Simulation summary

titanium arsenide (space group No. 194)
functional: r²SCAN
theoretical band gap: 0.00 eV